Computed values

Crystal; Symmetry; Case; Theory; Remark; Result
ordered Hf0.5Zr0.5O2; Pc; Mg–C defect pair (MgHf–CO), polar orthorhombic phase, Hf and Zr in alternate (001) planes, charge -1, spin 1/2, on the O site with 2 Hf and 1 Zr at a mean 2.11 Å, about C1 symmetry, nucleus: Zr with 7 O at 2.02 to 2.28 Å and 1 C at 2.54 Å, 2.54 Å from the atom with the most spin; PBEsol on HSE06 geometries; -; "⁹¹Zr quadrupole coupling constant CQ 22.1 MHz; integrated spin magnetization in the atom's Voronoi volume 0.017 electrons"
monoclinic zirconia; -; Cl–C defect pair (ClO–CO), charge -2, spin 1/2, on the O site with 4 Zr at a mean 2.21 Å and the O site with 3 Zr at a mean 2.09 Å, about C1 symmetry, nucleus: Zr with 6 O at 2.11 to 2.28 Å and 1 Cl at 2.41 Å, with the most spin; DD-PBE0 on HSE06 geometries; not checked against measurements; ⁹¹Zr quadrupole coupling constant CQ -23.9 MHz
tetragonal ZrSiO4 (zirconium silicate); I4_1/amd; H–Y defect pair (H_i–Y_Zr), charge -1, spin 1/2, about C1 symmetry, nucleus: Zr with 8 O at 2.16 to 2.35 Å and 1 H at 2.55 Å, with the most spin; PBEsol on HSE06 geometries; "not checked against measurements; this charge is never the stable one"; ⁹¹Zr quadrupole coupling constant CQ -36.2 MHz